Computed values

Task: estimate the r2SCAN meta-GGA result for rhombohedral MoAsF [R3m].
Answer: calculated electronic band gap 1.29 eV

Task: estimate the MACE-MPA-0 (machine-learned potential) result for orthorhombic ordered PtGe0.5Si0.5 [Pmc2_1] (+2.25% [001]/[100] shear strain).
Answer: elastic strain energy 1.163 meV atom⁻¹ and tangential stress 1.034 GPa

Task: estimate the GGA-PBEsol result for L10 FeNi [P4/mmm].
Answer: cell length a 2.467 angstrom, c 3.534 angstrom, volumetric mass density 8.842 g/cm³, mean nearest-neighbour (NN) spacing 2.467 angstrom, shortest Ni–neighbor distance in the first coordination shell 2.467 angstrom and longest Ni bond length in the first coordination shell 2.483 angstrom
Experimentally, FeNi (P4/mmm) has a = 2.533, c = 3.582 Å (tetrataenite, tetraauricupride type, primitive tetragonal cell, Z=1). Experimentally, FeNi (tetrataenite, P4/mmm) has a density of 8.275 g/cm³ (calculated from cell).

Task: estimate the r2SCAN meta-GGA result for cubic Mn2SrBaO6 [Fm-3m] (remark: not the ground state; doubtful: it includes the strain energy of another functional's geometry).
Answer: formation energy per atom -2.54 eV/atom